NaBiAl2O6 in R3
functional: r2SCAN
ρ_calc: 5.98 g/cm3
energy relative to competing phases: 116 meV per atom
E_coh per atom: 4.94 eV per atom

TiTa2Tc in F-43m
functional: r2SCAN+rVV10
ρ_calc: 12.95 g/cm3
energy relative to competing phases: 162 meV per atom
E_coh per atom: 7.23 eV per atom
Fermi-level density of states: 1.20 per eV per atom

BHS in P213
functional: r2SCAN
ρ_calc: 2.21 g/cm3
energy relative to competing phases: 84 meV per atom
E_coh per atom: 4.15 eV per atom

cubic Laves phase EuIr2
functional: PBE
ρ_calc: 15.90 g/cm3
energy relative to competing phases: -164 meV per atom
E_coh per atom: 6.07 eV per atom
Fermi-level density of states: 1.76 per eV per atom

PH2F3 in R3
functional: r2SCAN+D4
ρ_calc: 1.87 g/cm3

CrV2O6 in Pc
functional: r2SCAN+U
ρ_calc: 4.64 g/cm3
energy relative to competing phases: 28 meV per atom

CoRuF8 in C2/m
functional: r2SCAN
ρ_calc: 4.09 g/cm3
E_coh per atom: 3.73 eV per atom

TiBeP in P63/mmc
functional: r2SCAN
ρ_calc: 4.07 g/cm3
E_coh per atom: 4.67 eV per atom
Fermi-level density of states: 0.46 per eV per atom

Zr6Fe17Ir6 in Fm-3m
functional: r2SCAN
ρ_calc: 10.09 g/cm3
energy relative to competing phases: 105 meV per atom
E_coh per atom: 5.68 eV per atom
Fermi-level density of states: 0.51 per eV per atom

TlC6F in P3m1
functional: r2SCAN+rVV10
ρ_calc: 4.67 g/cm3
energy relative to competing phases: 65 meV per atom
E_coh per atom: 6.59 eV per atom

CuCr2O4 in I41/amd
functional: r2SCAN+U
ρ_calc: 5.40 g/cm3
energy relative to competing phases: 12 meV per atom
experimental value: density = 5.4 g/cm³ (tetragonal spinel)

Rb2Ni4O8(CO3) in P3m1
functional: r2SCAN+rVV10
ρ_calc: 3.66 g/cm3
E_coh per atom: 4.62 eV per atom
Fermi-level density of states: 0.27 per eV per atom